Simulation summary

ordered CuGaTe$_{0.5}$Se$_{1.5}$ (C2, no. 5) by r2SCAN → ε$_{elec}$ from r2SCAN 10.25
alpha-gallium sesquioxide by r2SCAN → maximum directional lattice thermal conductivity at 300 K from the Boltzmann transport equation with r2SCAN 16.86 W/mK
Sr$_2$CuGeSi$_2$ (Fmmm, no. 69) by r2SCAN with the coupling to phonons → γ (r2SCAN, with SOC correction if any) 1.94 mJ/(mol K²)
Ti3Se2S4 (P3m1) by r2SCAN+D4 → net magnetic moment μ 0.00 μB/atom
antiperovskite Sr3SbN (Pm-3m) by strained cells' levels (r2SCAN, without spin-orbit coupling) → deformation potential constant for holes 2.8 eV
KAuSn (Pnma, no. 62) by r2SCAN → mean atomic volume 26.8 Å³ per atom
LuNbN$_2$ (Pnma, no. 62) by r2SCAN → theoretical density 10.17 g/cm3, energy relative to the most stable decomposition products 125 meV/atom, cohesive energy 6.70 eV atom⁻¹, DOS(E$_F$) 0.14 per eV per atom
Ti$_4$Ta$_3$Ni (Im-3m, no. 229) by r2SCAN → mean atomic volume 16.4 Å³ per atom
PbAuO$_2$ (P-1, no. 2) by HSE06 → theoretical direct band gap 1.91 eV, theoretical energy gap including spin-orbit interaction 1.26 eV
In$_2$V$_2$O$_7$ (C2/m, no. 12) by HSE06 → theoretical direct band gap 2.27 eV, theoretical energy gap including spin-orbit interaction 2.08 eV
Ge(TeO$_3$)$_2$ (P2$_1$/c, no. 14) by HSE06 → lattice thermal conductivity along the most conductive direction at 300 K from the Boltzmann transport equation with HSE06 10.71 W/mK
ordered Mg$_{0.25}$Cd$_{0.5}$Zn$_{0.25}$Se (I-4, no. 82) by AMSET without the carriers' screening of phonons (r2SCAN's bands fitted to HSE06's, with spin-orbit coupling) → electron mobility at 900 K (AMSET) 65 cm²/Vs, AMSET-calculated power factor (PF) at 900 K, maximised over electron concentration 4.3 μW/(cm K²), AMSET-predicted Seebeck coefficient α at 900 K for 10¹⁹ cm⁻³ electron doping -210 μV K⁻¹, maximum n-type thermoelectric figure of merit at 900 K for an assumed κ$_L$ 0.31, second-best-axis μ$_n$ at 900 K computed with AMSET 64 cm²/Vs, polar optical phonon scattering rate of electrons in the pure crystal at 900 K 147.2 per ps